Within r²SCAN+rVV10, CsBeCl3 (Pm-3m) is found to have a formation enthalpy of -1.69 eV atom⁻¹.
ThTe2I2 (C2/m, monoclinic) was studied in r²SCAN, averaged at 300 K, where its mean hole effective mass m_h* equals 1.17 m₀.
Pt5SnSi (P4/mmm) was studied in r2SCAN, where its computed energy band gap equals 0.00 eV.
NaCaCu2O4 (Amm2, orthorhombic) was studied in r2SCAN, where its spin polarization of the current (negative for minority spin) equals 0.0 %, its smallest principal plasma frequency equals 0.51 eV, its largest plasma energy ħω_p along any direction equals 5.12 eV, its resistivity–mean free path product equals 26.2 10⁻¹⁶ Ω m², its best-axis resistivity scaling figure of merit ρ_0 × λ equals 9.0 10⁻¹⁶ Ω m² and its worst-axis ρλ product equals 632.2 10⁻¹⁶ Ω m².
Within the Bethe-Salpeter equation (on r²SCAN's bands), KTlF2 (P4/mmm) is found to have a BSE-calculated electron–hole binding energy of the lowest-lying spin-singlet exciton of 0.580 eV, an E(first bright exciton) − E(S_1) of 0.000 meV and a first bright exciton's total oscillator strength of 3.61 per nm³.
Within r2SCAN, La2UO6 (P-3m1, trigonal) is found to have an optical dielectric constant of 5.52, a lowest zone-centre optical mode frequency of 88 cm⁻¹, a highest zone-centre phonon wavenumber with the longitudinal-optical (LO) correction of 761 cm⁻¹, a wavenumber of the lowest infrared-active vibration of 128 cm⁻¹ and a static birefringence Δn(0) of 0.41.
La2CoGaO6 (R-3) (temperature: 300) was studied in PBEsol, where its proportion of heat-carrying phonon scattering caused by 4-phonon interactions at room temperature (Peierls-Boltzmann equation, DFT-PBEsol) equals 20 % and its thermal-conductivity-weighted median phonon mean free path Λ_50 at room temperature (Boltzmann transport, PBEsol) equals 2.1 nm.
Within r2SCAN, Tb3Pd4In (P4/mmm, tetragonal) is found to have a formation enthalpy of -0.85 eV atom⁻¹.